{"compound": "dissociation of CdBr⁺ into Cd and Br⁺ in the gas phase", "method": "ωB97M-V//ωB97X-D3(BJ)", "remark": "not checked against measurements", "dissociation energy at 0 K [eV]": 4.85}
{"compound": "reaction AsOF3⁺(g) → AsF3⁺(g) + O(g)", "method": "ωB97M-V//ωB97X-D3(BJ)", "remark": "not checked against measurements", "dissociation energy at 0 K [eV]": 2.84}
{"compound": "gas-phase dissociation RuEt(CO)2⁻ → RuEt(CO)⁻ + CO", "method": "ωB97M-V//ωB97X-D3(BJ)", "remark": "not checked against measurements; unsure, as CCSD(T) disagrees; a ground state's spin is unsure", "dissociation energy at 0 K [eV]": 2.55}
{"compound": "gas-phase dissociation Nb(NtBu)(OH)⁺ → Nb(NtBu) + OH⁺", "method": "ωB97M-V//ωB97X-D3(BJ)", "remark": "not checked against measurements", "dissociation energy at 0 K [eV]": 11.58}